Computed values

chromium, (001)-oriented film, thickness ≈ 10 Å, Ni substituted for the outermost Cr by GGA-PBEsol (remark: doubtful) -> work function φ 4.76 eV
vanadium dioxide(R), (100) face, 6.8 Å slab by GGA-PBEsol (remark: doubtful) -> spin polarization near the Fermi level 90.23 %
NbWMo2Se8 (space group P-6m2, no. 187), neutral W_{Mo}, 36 atoms per supercell, pure elements as reference by MACE-MPA-0 (machine-learned potential) (remark: doubtful: it includes the strain energy of another functional's geometry) -> E_form 0.37 eV
Sc3AlIn2N6 (space group C2/m, no. 12) by MACE-MPA-0 (machine-learned potential) -> vt (polycrystal) 4.468 km s⁻¹, elastic Debye temperature θD 654.8 K
InAl2P3 (space group Pmm2, no. 25), neutral V_{P} (site 4 of 4), 24-atom supercell by r²SCAN (remark: doubtful) -> calculated largest spacing between adjacent energy levels near the Fermi level 0.754 eV
ordered Ge0.5Sn0.5O2 (space group Cmmm, no. 65), (100) face, 9.8 Å slab by GGA-PBEsol (remark: doubtful: it includes the strain energy of another functional's geometry) -> γ_surf 1.24 J/m²
PdSe2 (space group Pa-3), (001) surface, 6.2 Å film by LDA (remark: doubtful: it includes the strain energy of another functional's geometry) -> γ_surf 0.64 J/m²
Cr3Fe2 (space group C2/m, no. 12), (100) face, 17.1 Å slab by GGA-PBE (remark: doubtful: it includes the strain energy of another functional's geometry) -> γ_surf 3.43 J/m²